{"compound": "orthorhombic MgIn2 intermetallic", "space_group": "No. 62", "method": "DFT (r2SCAN)", "formation energy [eV per atom]": -0.1}
{"compound": "tetragonal CsF2NbO2", "space_group": "No. 123", "method": "hybrid DFT (HSE06)", "calculated least direct gap [eV]": 3.69}
{"compound": "ZrAsS", "space_group": "P4/nmm", "method": "DFT (PBE)", "formation energy [eV per atom]": -1.1}
{"compound": "anti-CdI2-type tantalum hemicarbide", "method": "phonons alone in r²SCAN, at 300 K", "mean free path of electrons at 300 K in r2SCAN [nm]": 17.7}
{"compound": "rhombohedral calcium cadmium tin oxide (CaCdSn2O6)", "space_group": "No. 146", "method": "a calculation of effective masses (r²SCAN on HSE06's structure, without spin-orbit coupling)", "mean hole mass [mₑ]": 3.71, "density-of-states mass of the electrons [mₑ]": 0.27, "electron mass in the lightest direction [mₑ]": 0.27, "electron mass in the heaviest direction [mₑ]": 0.28, "electrons' distance to the next band at their edge [eV]": 3.31, "density-of-states mass of the holes [mₑ]": 4.95}
{"compound": "LiSc2TcAg2", "space_group": "P4/mmm", "method": "DFT (PBEsol)", "formation energy [eV per atom]": -0.3}
{"compound": "NaHgPO4", "space_group": "Cmcm", "method": "DFT (r2SCAN)", "calculated band gap [eV]": 1.8}
{"compound": "trigonal rubidium potassium palladium carbide (RbKPdC2)", "space_group": "No. 156", "method": "at 0 K, r²SCAN", "largest clamped Pockels coefficient r [pm/V]": 1.67, "clamped n³r in the best direction [pm/V]": 14.8, "largest clamped n³r over the permittivity along the field [pm/V]": 1.73}